hydroxylated (101) face of α-cristobalite SiO2 with 4.9 OH nm⁻² present as single silanols, band of the skeletal bend at C bonded to O and Ru (mixed with the skeletal bend at Ru bonded to seven C and O; the 3rd highest in wavenumber of 3 such; one mode per cell) at the reacting site after the step O-H* + RuCpEt(CO)2 → O-Ru(C5H5)(CO)2* + C2H6, A_cell = 1.6 nm² by PBEsol (remark: not checked against measurements; the product may have lower forms) -> IIR per cell (E ⊥ surface) 6.7 km/mol
amorphous InGaZnO4 with 6.9 OH per nm², band of the C-C stretch of CH3 bonded to C (mixed with the rock of CH3 bonded to C; the 2nd highest in wavenumber of 4 such; one mode per cell) at the reacting site before the step O-SiH2(NHtBu)* + H2O → O-SiH2(OH)* + tBuNH2 (earlier: SiH2(NHtBu)2 binds at O-H and loses NHtBu as tBuNH2), 1.2 nm² cell by PBEsol (remark: not checked against measurements; one small patch, and a learned potential made the glass) -> IIR per cell (E ⊥ surface) 2.4 km/mol
clean (111) surface of rhodium, band of the symmetric Rh-F stretch of F bonded to three Rh (one mode per cell) at the reacting site after the step MoF6 → MoF5* + F*, A_cell = 1.0 nm² by rev-vdW-DF2 (remark: not checked against measurements; the product may have lower forms) -> IIR per cell (E ⊥ surface) 5.4 km/mol
GaN(10-10) with 1 ML NH2 atop surface Ga and 1 ML H atop surface N (one per site), band of the Ga-N stretch of NH2 bonded to Ga (mixed with the antisymmetric Ga-N stretch of NH bonded to three Ga; 6 modes per cell), A_cell = 1.0 nm² by PBEsol (remark: not checked against measurements) -> IIR per cell (E ⊥ surface) 95 km/mol
Si(111) with adsorbed H covering the rest of the surface, band of the Si-H stretch of SiH bonded to three Si (one mode per cell) at the reacting site after the step GeH4(g) → GeH3* + H* (at two neighbouring top atoms (bare Si and bare Si)), A_cell = 1.2 nm² by r2SCAN+rVV10 (remark: not checked against measurements; the product may have lower forms) -> IIR per cell (E ⊥ surface) 12 km/mol
β-Si3N4(0001) with 6.0 NH2 and 6.0 NH per nm², band of the bend of NH bonded to two Si (the lower in wavenumber of 2 such; one mode per cell) at the reacting site before the step N-HfCl(NH2)2* + NH3 → N-Hf(NH2)3* + HCl (earlier: HfCl4 binds at N-H and loses Cl as HCl, then NH3 replaces the grafted group's Cl with NH2, releasing HCl (twice)), 1.5 nm² cell by PBEsol (remark: not checked against measurements; less sure, as it couples to atoms that were held; rough, from few k-points) -> per-cell infrared absorption intensity summed over x and y in the surface plane 210 km/mol
bare Ru(0001), band of the scissor of CH2 bonded to C and Zn (one mode per cell) at the reacting site after the step ZnEt2 → ZnEt* + Et*, 1.0 nm² cell by PBEsol (remark: not checked against measurements; the product may have lower forms) -> IIR per cell (E ⊥ surface) 0.1 km/mol
bare Mo(110), band of the symmetric C-H stretch of CH3 bonded to Si (one mode per cell) at the reacting site before the step F* + SiMe3* → SiMe3F (earlier: SiMe3F dissociates at its bond to F), 1.1 nm² cell by r2SCAN+rVV10 (remark: not checked against measurements) -> IIR per cell (E ⊥ surface) 8.6 km/mol
H-terminated 4H-SiC(11-20) (apart from the reaction site), band of the antisymmetric deformation of SiH3 bonded to C (the higher in wavenumber of 2 such; one mode per cell) at the reacting site after the step SiH4(g) → SiH3* + H* (at two bonded surface atoms (bare Si and bare C)), A_cell = 1.1 nm² by r2SCAN+rVV10 (remark: not checked against measurements; the product may have lower forms) -> IIR per cell (E ⊥ surface) 0.5 km/mol
OH-terminated α-Al2O3(0001) with 15.3 bridging OH nm⁻², band of the rock of CH3 bonded to Si (mixed with the antisymmetric Si-C stretch of CH3 bonded to Si; Al-O stretch of OH bonded to two Al; the 3rd highest in wavenumber of 3 such; 2 modes per cell) at the reacting site after the step O-H* + SiMe3(NMe2) → O-SiMe3* + HNMe2, A_cell = 1.4 nm² by rev-vdW-DF2 (remark: not checked against measurements; the product may have lower forms) -> IIR per cell (E ⊥ surface) 14 km/mol
clean (100) surface of copper, band of the skeletal bend at N bonded to two C and two Cu (mixed with the rock of CH3 bonded to N; symmetric Cu-N stretch of N bonded to two C and two Cu; one mode per cell) at the reacting site after the step SiMe3(NMe2) → SiMe3* + NMe2*, A_cell = 1.0 nm² by rev-vdW-DF2 (remark: not checked against measurements; the product may have lower forms) -> IIR per cell (E ⊥ surface) 0.3 km/mol
AlN(10-10) with 1 ML OH atop surface Al and 1 ML H atop surface N (one per site), band of the antisymmetric C-H stretch of CH3 bonded to Si (6 modes per cell) at the reacting site after the step O-H* + SiMe3(NMe2) → O-SiMe3* + HNMe2, A_cell = 0.9 nm² by r2SCAN+rVV10 (remark: not checked against measurements; the product may have lower forms) -> IIR per cell (E ⊥ surface) 22 km/mol
clean (111) surface of iridium, band of the symmetric N-C stretch of CH3 bonded to N (one mode per cell) at the reacting site after the step SiMe3* → SiMe2* + Me* (earlier: SiMe3(NMe2) dissociates at its bond to NMe2), A_cell = 1.0 nm² by r2SCAN+rVV10 (remark: not checked against measurements; the product may have lower forms) -> IIR per cell (E ⊥ surface) 4.0 km/mol
bare Al(111), band of the skeletal bend at C bonded to Mo and O (mixed with the skeletal bend at Mo bonded to three Al and five C; the 2nd highest in wavenumber of 4 such; 4 modes per cell) at the reacting site after the step Mo(CO)6 → Mo(CO)5* + CO*, 1.1 nm² cell by PBEsol (remark: not checked against measurements; the product may have lower forms) -> IIR per cell (E ⊥ surface) 1.4 km/mol
clean (0001) surface of cobalt, band of the scissor of CH2 bonded to C and S (one mode per cell) at the reacting site after the step EtSH → SEt* + H* (EtSH dissociates at a bond to H), A_cell = 0.8 nm² by r2SCAN+rVV10 (remark: not checked against measurements; the product may have lower forms) -> IIR per cell (E ⊥ surface) 0.4 km/mol